According to TM, Hf2NbWC3 (space group #2) (remark: doubtful: it includes the strain energy of another functional's geometry) has an energy of mixing from Hf2W2C3 and Hf2Nb2C3 in the C2/m structure of -3.451 meV/atom.